Calculated properties

CuAu<sub>3</sub>Ag<sub>6</sub> (space group C2, no. 5) / GAM (remark: doubtful: the k-mesh, or the interpolation on it, may be too coarse) / density of states N(E) averaged over approximately E<sub>F</sub> ± 0.4 eV 0.260 states/eV per atom
LaYBi (space group I4/mmm, no. 139), point defect Sr<sub>La</sub>, site fraction 1/10 / r²SCAN+SOC / density of states N(E) averaged over approximately E<sub>F</sub> ± 0.4 eV 0.893 states/eV per atom